Computed values

| Compound | Space group | Functional | Result |
|---|---|---|---|
| triclinic NiLi<sub>4</sub>Si<sub>2</sub>O<sub>7</sub> | No. 1 | r2SCAN+U | Bader partial charge averaged over Li sites 0.89 e; Bader partial charge averaged over Ni sites 1.30 e; Bader partial charge averaged over Si sites 3.30 e; Bader partial charge averaged over O sites -1.64 e |
| cubic Ga<sub>4</sub>W | No. 229 | r2SCAN | Bader partial charge averaged over W sites -0.14 e; Bader partial charge averaged over Ga sites 0.03 e |